Computed values

According to r2SCAN+rVV10, the Mo(110)/wz-Al0.67Sc0.33N(0001)/Mo(110) heterostructure under short-circuit conditions (8 cation planes thick, ordered alloy with zigzag chains of the rarer cation, bcc Mo strained to fit the film, single domain, with 1/3 O added for each outermost cation at its top interface, polarized toward the top interface, at the interface that the polarization points toward) (remark: not checked against measurements; an interface reacted) has a density of atomic contacts across the interface between film-side N and electrode-side Mo of 4.8 per nm², a smallest interatomic separation between film-side N and electrode-side Mo of 2.02 Å, an average N(film)–Mo(electrode) bond length of 2.26 Å, a density of atomic contacts across the interface between film-side O and electrode-side Mo of 7.2 per nm², a smallest interatomic separation between film-side O and electrode-side Mo of 2.04 Å and an average O(film)–Mo(electrode) bond length of 2.13 Å.
At the r2SCAN+rVV10 level, a shorted FeCAP made of (001)-oriented Pca21 HfO2 and Mo(110) electrodes (8 cation planes thick, bcc Mo strained to fit the film, abrupt single-domain model, polarization counted from cubic fluorite, with 1/2 N added for each outermost cation at its top interface, polarized toward the top interface, at the interface that the polarization points toward) (remark: not checked against measurements) shows a density of atomic contacts across the interface between film-side N and electrode-side Mo of 11.5 per nm², a smallest interatomic separation between film-side N and electrode-side Mo of 2.04 Å, an average N(film)–Mo(electrode) bond length of 2.13 Å, a density of atomic contacts across the interface between film-side O and electrode-side Mo of 12.7 per nm², a smallest interatomic separation between film-side O and electrode-side Mo of 2.13 Å and an average O(film)–Mo(electrode) bond length of 2.21 Å.
According to r2SCAN+rVV10, a shorted capacitor of wurtzite Al0.75Y0.25N (0001) between Mo(110) electrodes (8 cation planes thick, ordered alloy with zigzag chains of the rarer cation, bcc Mo strained to fit the film, single domain, at the interface that the polarization points toward) (remark: not checked against measurements; the electrode is strained by up to 5.1%; an interface reacted; the film reconstructed here) has a density of atomic contacts across the interface between film-side N and electrode-side Mo of 5.4 per nm², a smallest interatomic separation between film-side N and electrode-side Mo of 2.11 Å, an average N(film)–Mo(electrode) bond length of 2.17 Å, a density of atomic contacts across the interface between film-side Al and electrode-side Mo of 17.4 per nm², a smallest interatomic separation between film-side Al and electrode-side Mo of 2.70 Å and an average Al(film)–Mo(electrode) bond length of 2.90 Å.